- α-cristobalite SiO2(101) slab with 4.9 single Si–OH groups per square nanometer of surface, reaction Sn-O-H* + ZnEt2 → Sn-O-ZnEt* + C2H6 (next cycle's ligand exchange; following O-H* + SnCl4 → O-SnCl3* + HCl and then O-SnCl3* + H2O → O-SnCl2(OH)* + HCl and then O-SnCl2(OH)* + H2O → O-SnCl(OH)2* + HCl and then O-SnCl(OH)2* + H2O → O-Sn(OH)3* + HCl; the grafted Sn is bonded to one O and one OH of the surface), 1.63 nm² supercell: HSE06-D3(BJ)//r2SCAN+rVV10 (remark: not checked against measurements; the starting surface has a lower form) adsorption energy prior to reaction (negative values indicate binding) -0.83 eV, reaction energy after byproduct desorption, relative to the separated reactants -1.39 eV, overall reaction energy at the most favourable site found (isolated reactants → isolated products) -1.57 eV, net energy change for adsorption plus surface reaction, starting from separated reactants and excluding product desorption -1.67 eV, volatile by-product desorption energy 0.28 eV